Calculations on Au2CuIn (P3m1) with DFT (PBEsol) yield a ΔH<sub>f</sub> of 0.06 eV/atom.